First-principles data

Within r2SCAN, a neutral gallium monovacancy (VGa) in hexagonal GaYO3 in #185 (Ga-rich) is found to have a ΔE_f without atomic relaxation of 10.56 eV and a change in total magnetic moment of 1 μB.

Within r2SCAN, In8MgLa2 (113) in #123 (top layer 2 In, then LaIn) is found to have a perpendicular relaxation of the outermost indium atoms away from the slab's central plane of 0.07 Å.

Within r2SCAN, the random-alloy phase of CaRu0.75Sn0.25O3 in #62 is found to have a volume of 12 Å^3/atom.

Carbon replacing oxygen (CO) in matlockite-type NdOCl was studied in r2SCAN with HSE06 band edges (remark: further charges may be stable), where its number of unpaired electrons (q = -2) equals 0.00.

Within r2SCAN+U, tetragonal MoNiSr2O6 (101) (top layer half a plane of Ni, then O) is found to have a surface energy σ of 1.2 J/m^2.

The (102) surface of Ba2CuF6 in I4/mmm (ending in half a plane of F over Ba, from the bulk band edges) was studied in HSE06, where its electron affinity (EA) equals 3.2 eV.

Germanium replacing aluminum (GeAl) in alpha-Al2O3 was studied in HSE06, where its metastable (1+/0) CTL above the VBM equals 5.94 eV, its metastable (1+/0) CTL below the CBM equals 2.17 eV, its metastable (0/1-) CTL above the VBM equals 5.26 eV, its metastable (0/1-) CTL below the CBM equals 2.84 eV, its metastable (1-/2-) CTL above the VBM equals 7.81 eV and its metastable (1-/2-) CTL below the CBM equals 0.30 eV.

Li4TeO5 (-121) in #2 (top layer 0.5 O (out of Li4TeO5), then Li4TeO4.5 (out of Li4TeO5) and Li4TeO5) was studied in r2SCAN, where its occupied surface-state energy relative to the VBM equals 1.15 eV, its E_CBM − E_SS (lowest unoccupied surface state) equals 0.24 eV and its scalar surface stress ½ Tr f (positive if tensile) equals 1.1 N/m.